Computed values

With DFT-PBE, we obtain for the (10-10) WTiC2 surface [R-3m, No. 166] (5.3 Å film) an average distance from each atom to its closest neighbor of 1.994 Å, a geometric slab thickness excluding atomic radii of 4.382 Å and a closest atom–atom distance of 1.934 Å. With DFT-PBE, we obtain for the (11-20) PdNiBiSb surface [P3m1, No. 156] (6.2 Å film) an average distance from each atom to its closest neighbor of 2.608 Å, a geometric slab thickness excluding atomic radii of 4.303 Å and a closest atom–atom distance of 2.509 Å. With DFT (r2SCAN), we obtain for the (101) surface of RbInTe2 [I4/mcm] (11.3 Å film) an average distance from each atom to its closest neighbor of 2.989 Å, a geometric slab thickness excluding atomic radii of 9.896 Å and a closest atom–atom distance of 2.633 Å. With DFT-PBEsol, we obtain for a (100) film of Ti2SiGe (about 7 Å thick (on the ordered crystal's own axes), with Pt for the outermost Ti) an average distance from each atom to its closest neighbor of 2.468 Å, a thickness excluding van der Waals radii of 6.312 Å and a shortest interatomic distance between a substituted site and the remainder of the film of 2.402 Å. Calculations on the (11-20) surface of wurtzite InAs [P63mc] (8.6 Å film) with DFT (r2SCAN) yield an average distance from each atom to its closest neighbor of 2.616 Å, a geometric slab thickness excluding atomic radii of 6.951 Å and a closest atom–atom distance of 2.599 Å. Calculations on the (010) PdAuSn8 surface [C222, No. 21] (11.6 Å film) with DFT-PBEsol yield an average distance from each atom to its closest neighbor of 2.771 Å, a geometric slab thickness excluding atomic radii of 8.578 Å and a closest atom–atom distance of 2.730 Å. With DFT (r2SCAN), we obtain for the (001) surface of Sr2CuO4 [I4/mmm] (12.2 Å film) an average distance from each atom to its closest neighbor of 2.096 Å, a geometric slab thickness excluding atomic radii of 9.996 Å and a closest atom–atom distance of 1.919 Å. Calculations on a 2D slab of MoTe2 [P21/m, No. 11] (2 layers) with PBE+D3(BJ) yield an average distance from each atom to its closest neighbor of 2.732 Å, a thickness excluding van der Waals radii of 10.88 Å and an avg. interlayer spacing of 6.750 Å. Calculations on the (11-20) In2AsSb surface [P3m1, No. 156] (6.8 Å film) with DFT-PBE yield an average distance from each atom to its closest neighbor of 2.714 Å, a geometric slab thickness excluding atomic radii of 5.232 Å and a closest atom–atom distance of 2.642 Å. With DFT-PBEsol, we obtain for the (110) AlCu surface [P4/mmm, No. 123] (7.9 Å film) an average distance from each atom to its closest neighbor of 2.549 Å, a geometric slab thickness excluding atomic radii of 6.123 Å and a closest atom–atom distance of 2.510 Å. Calculations on the (110) L21 Co2ZnGe surface (4.0 Å film) with DFT-PBEsol yield an average distance from each atom to its closest neighbor of 2.443 Å, a geometric slab thickness excluding atomic radii of 2.616 Å and a closest atom–atom distance of 2.422 Å. With DFT-PBEsol, we obtain for the (001) surface of FeB [Pnma] (7.9 Å film) an average distance from each atom to its closest neighbor of 1.905 Å, a geometric slab thickness excluding atomic radii of 6.917 Å and a closest atom–atom distance of 1.680 Å. With DFT-PBEsol, we obtain for the (11-20) Cd2SSe surface [P3m1, No. 156] (4.2 Å film) an average distance from each atom to its closest neighbor of 2.482 Å, a geometric slab thickness excluding atomic radii of 2.717 Å and a closest atom–atom distance of 2.449 Å. Calculations on the (110) MnP-type NiSi surface [Pnma, No. 62] (8.4 Å film) with DFT-PBE yield an average distance from each atom to its closest neighbor of 2.235 Å, a geometric slab thickness excluding atomic radii of 7.406 Å and a closest atom–atom distance of 2.156 Å. Calculations on the (11-20) TiMoN2 surface [P-6m2, No. 187] (7.1 Å film) with DFT (LDA) yield an average distance from each atom to its closest neighbor of 2.014 Å, a geometric slab thickness excluding atomic radii of 5.682 Å and a closest atom–atom distance of 1.923 Å. Calculations on a (10-10)-oriented film of Ta2C (about 8 Å thick, with W for the outermost Ta) with DFT-PBE yield an average distance from each atom to its closest neighbor of 2.132 Å, a thickness excluding van der Waals radii of 6.441 Å and a shortest interatomic distance between a substituted site and the remainder of the film of 2.051 Å.